First-principles data

* ordered In$_{1.5}$Al$_{0.5}$O$_{3}$ (R3), uniaxial strain ε = -0.8% along [0001]: HSE06@PBE calculated E$_{g}$^dir 3.228 eV
* MnZrO3 (R3c), -1% biaxial strain in the (0001) plane: DFT (PBE) (remark: doubtful) effective mass of electrons 1.88 m0
* FeCoNi$_{2}$ (F-43m): SevenNet-l3i5 (machine-learned potential) elastic tensor component C$_{11}$ 123.5 GPa, elastic tensor component C$_{12}$ 182.3 GPa, elastic tensor component C$_{44}$ 145.8 GPa
* ordered Ge$_{0.25}$Si$_{0.75}$O$_{2}$ (Immm), biaxial ε$_{∥}$ = -1.5%, (001) plane: DFT (PBE) mean atomic volume 8.3 A^3/atom